## orthorhombic NaMgF3(001)/tetragonal BaSrTi2O6(100) [perovskite (110)] heterointerface
r²SCAN+rVV10 with HSE06 band edges results
ΔE_v (NaMgF3 relative to BaSrTi2O6): -3.16 eV
ΔE_c (NaMgF3 relative to BaSrTi2O6): 3.15 eV

## cubic Ir(110)/rhombohedral SrNiF6(11-20)
r²SCAN+rVV10 results
remark: this method failed a lab check: work of separation
work of separation (WoS): 2.17 J/m^2

## NbW9 (P2/m), (015) slab
r2SCAN results
surface energy per unit area: 3.44 J/m^2

## cubic NiSi2(111)/cubic K2Te(111) contact
r²SCAN+rVV10 with HSE06 band edges results
remark: this method failed a lab check: a barrier's change between two metals on one substrate
electron Schottky barrier: 1.37 eV
hole Schottky barrier: 1.41 eV